lone Pt ad-atom on Cu(100) by r2SCAN+rVV10 → d_min(adatom–Cu) at the saddle point of the lowest-energy hopping path 2.33 Å, Δz from the clean surface's topmost atom, at the saddle point of the hop with the lowest activation energy 1.76 Å, net atomic charge from Bader analysis at the saddle of the easiest hop -0.51 e, adatom spin moment magnitude (Hirshfeld) at the lowest-barrier hopping saddle point 0.00 μ_B
single Ru adatom on one layer of pseudomorphic Cu on Rh(111) by PBEsol (remark: the adatom is metastable, as it's lower once it enters or rearranges the surface; it's partly embedded in the top layer; functionals disagree on its spin; the added element's arrangement is assumed) → adatom–Cu bond length (shortest) at the most stable site 2.28 Å, adatom z coordinate at its ground-state site, with the clean surface's topmost atom at z = 0 0.11 Å, net Bader charge at the lowest-energy adsorption site 0.01 e, magnitude of the adatom's Hirshfeld magnetic moment (spin only) at the lowest-energy site 0.00 μ_B
isolated Cu adatom on 2 ML of pseudomorphic Cu on Co(0001) by RPBE (remark: the added element's arrangement is assumed) → adatom–Cu bond length (shortest) at the most stable site 2.43 Å, adatom z coordinate at its ground-state site, with the clean surface's topmost atom at z = 0 1.92 Å, net Bader charge at the lowest-energy adsorption site 0.05 e, magnitude of the adatom's Hirshfeld magnetic moment (spin only) at the lowest-energy site 0.02 μ_B, relative energy of the hcp site with respect to the fcc site 0.004 eV